Task: estimate the r2SCAN result for Se3 Y2 (Fddd).
Answer: heat of formation -2.21 eV/atom